DFT results

## OH-terminated a-Al₂O₃, reconstructed, then dosed with HF at 1.8 nm⁻², recoil ejection of AlF2 from the surface, 18.77 eV center-of-mass recoil of AlF₂ along the outward normal, with its Al atom 1.68 Å below the highest atom and 2 Al-O bonds to the substrate, cell area 1.11 nm², T = 0 K, one trajectory
r²SCAN molecular dynamics results
remark: may be off, as the trajectory didn't conserve energy well; a learned potential made the glass
θ of ejected Al₂F₂O(OH)₂ (from the normal, on clearing the surface): 70 deg
lateral kinetic energy of Al₂F₂O(OH)₂ as it clears the surface: 2.82 eV
kinetic energy of Al₂F₂O(OH)₂ in its center-of-mass frame as it clears the surface: 2.98 eV
kinetic energy in the slab upon escape of the Al₂F₂O(OH)₂ species: 2.68 eV
greatest atomic displacement in the substrate at the instant the recoiling Al₂F₂O(OH)₂ escapes: 2.38 Å